Calculated properties

## abstraction Al(CH3CH(CH3)O)(CH3)2 + F → Al(CH3CH(CH2)O)(CH3)2 + HF in the gas phase
ωB97X-D3(BJ) results
charge on Al in the first product from Hirshfeld population analysis: 0.60 e
F-H distance (new bond, second product): 0.93 Å
Mayer bond order of the second product's new fluorine–hydrogen bond: 0.97
Hirshfeld partial charge q(F) in the second product: -0.22 e